Calculated properties

Within HSE06, AgAlTe2 (I-42d) is found to have a κph(300 K) along a from HSE06 Boltzmann transport calculations of 2.04 W/m·K, a b-axis lattice thermal conductivity at room temperature (HSE06, phonon BTE) of 2.04 W/m·K, a lattice thermal conductivity along the c axis at room temperature (BTE, HSE06) of 1.90 W/m·K, a cutoff MFP giving half of the total lattice thermal conductivity at room temperature by the BTE with the HSE06 hybrid functional of 90.1 nm, an isotopically pure mean κL at room temperature (HSE06, BTE) of 2.00 W/m·K and a fractional four-phonon scattering rate Γ4/Γ_tot of heat-carrying phonons at room temperature from the HSE06 Boltzmann transport equation (BTE) of 21.1 %.
Within r2SCAN, Heusler Rh2MnSn (No. 225) is found to have a theoretical density of 10.31 g cm⁻³, an E_hull (compound itself excluded from the hull) of -82 meV atom⁻¹, an atomisation energy per atom of 4.94 eV/atom and a DOS(EF) of 0.29 per eV per atom.
Within r2SCAN, the (041) surface of CoBe2 (Cmcm) (no spin) is found to have a work function φ of 4.0 eV.
Lu2UO6 (No. 150) was studied in r2SCAN, where its shear modulus μ equals 49 GPa and its elastic modulus equals 132 GPa.
cubic SrTiO3 (Pm-3m) was studied in HSE06, where its calculated band gap equals 3.3 eV. Measurements on it find a band gap of 3.2 eV (bulk).
Y3Te2S (No. 164) was studied in r2SCAN+rVV10, where its theoretical density equals 5.87 g cm⁻³, its E_hull (compound itself excluded from the hull) equals 70 meV atom⁻¹, its atomisation energy per atom equals 5.30 eV/atom and its DOS(EF) equals 0.69 per eV per atom.
Al2Se5 (C2/m) was studied in rev-vdW-DF2, where its V/N equals 25 Å3/atom.
Sc3TiNi4 (No. 123) was studied in r2SCAN, where its net transport spin polarization along the majority-spin direction equals 0.00 %, its minimum plasma frequency over all directions equals 2.88 eV, its ħω_p (largest principal component) equals 5.43 eV, its product of bulk resistivity and electron mean free path equals 10.3 10⁻¹⁶ Ω m², its product of bulk resistivity and mean free path along the most favourable axis equals 8.1 10⁻¹⁶ Ω m² and its worst-axis ρλ product equals 23.4 10⁻¹⁶ Ω m².
Li2Cu5Si4O14 (No. 2) was studied in Meep, on r2SCAN+U with the gap of HSE06, where its WGP ER (λ = 248 nm) equals 4.9 dB and its transmittance of the wire-grid polariser at a wavelength of 248 nm equals 77 %.
A (201) slab of Hf2Pd3P3 (No. 62) was studied in r2SCAN, where its surface energy γ equals 1.4 J m⁻².
Within HSE06, SbAsSe3 (No. 62) is found to have a hole Fermi surface complexity factor (HSE06) of 3.1, a smallest principal hole effective mass (HSE06) of 0.39 mₑ, a HSE06-calculated hole mass mh along the highest-mass direction of 0.57 mₑ, a smallest HSE06-calculated vertical energy distance from the hole band to the next band near the VB edge of 0.00 eV, an assured valence-band Fermi surface complexity factor Nv*K* from HSE06 of 1.8 and an assured m*_DOS,h (HSE06) of 0.70 mₑ.
Within HSE06, Na3LaO3 (Pm-3m) is found to have a V/N of 16 Å3/atom.
LaYIn6 (No. 123) was studied in phonons alone in PBEsol, at 300 K, where its electron MFP at room temperature equals 8.7 nm.
Within r2SCAN, a (10-1) slab of PdTe5 (No. 10) is found to have a surface energy γ of 0.2 J m⁻².
In7AlAs8 (F-43m) was studied in r2SCAN+rVV10, where its magnetic moment equals 0.0 μB/atom.
Within r2SCAN+rVV10, CsLi2P (No. 59) is found to have a theoretical density of 2.99 g cm⁻³, an E_hull (compound itself excluded from the hull) of -10 meV atom⁻¹ and an atomisation energy per atom of 2.56 eV/atom.
Within HSE06, Ba2CaP2 (P21/c) is found to have a V/N of 34 Å3/atom.
MnFe2Ge3 (No. 65) was studied in r2SCAN, where its maximum local magnetic moment equals 2.52 μ_B, its magnetization equals 0.00 T, its abs((N_↑ − N_↓)/(N_↑ + N_↓)) at EF equals 0.00 % and its energy by which FM order is favored over the best competing order equals -8 meV per magnetic atom.
Within r2SCAN, BaPd2Al5 (No. 71) is found to have a K0 of 73 GPa.
Zn2GeSiN4 (No. 31) (temperature: 300) was studied in PBEsol, where its largest eigenvalue of the κl tensor at room temperature (Peierls–Boltzmann equation, DFT-PBEsol) equals 62.37 W/m·K, its orientation-averaged κph at room temperature with all elements monoisotopic, from PBEsol Boltzmann transport equals 61.79 W/m·K, its 4ph share of the total scattering rate of heat-carrying phonons in a PBEsol phonon BTE calculation at room temperature equals 3.9 %, its phonon mean free path at 50% cumulative lattice thermal conductivity at room temperature (BTE, PBEsol) equals 566.7 nm, its lattice thermal conductivity along the a axis at room temperature from the Boltzmann transport equation with the PBEsol functional equals 59.38 W/m·K and its lattice thermal conductivity along the b axis at room temperature from the Boltzmann transport equation with PBEsol equals 49.64 W/m·K.
CeMg(PO4)2 (No. 119) was studied in r2SCAN+rVV10, where its heat of formation equals -3.0 eV/atom.
(CH7N4)2(C3H2N8) (No. 4) was studied in r2SCAN, where its magnetic moment equals 0.0 μB/atom.
Sr2FePdO6 (No. 148) was studied in r2SCAN, where its K0 equals 164 GPa.
Within r2SCAN, L10 MnGa (No. 123) (wavelength: 633, thickness: 10) is found to have a spectrally averaged (400–700 nm) volume-normalised absorption of a small nanosphere in water of 16.6 μm² per μm³, a spectrally averaged (700–1350 nm) volume-normalised absorption of a small nanosphere in water of 7.3 μm² per μm³ and an average interband ε2 from 800 to 2500 nm of 15.3.